DFT results

Cs4MnAs2Cl12 in R-3m / PET-OMat-S+D3(BJ) (machine-learned potential) / lowest optical phonon frequency at Γ (imaginary shown as negative): 36.46 1/cm
Bi1 Mg3 Sb1 in P3m1, (0001)-plane biaxial strain: +1.6%, cell clamped out of plane / PBEsol / lowest optical phonon frequency at Γ (imaginary shown as negative): 60.86 1/cm